Computed values

DD-RSH-CAM run on alpha-GeSe (space group Pnma), I on Se's site (remark: this charge state isn't settled) finished: distance between I and its nearest neighbor Ge in the +1 charge state = 2.81 Å, I displacement from the ideal lattice site, charge state +1 = 0.06 Å, distance between I and its nearest neighbor Ge in the -1 charge state = 2.75 Å, I displacement from the ideal lattice site, charge state -1 = 0.05 Å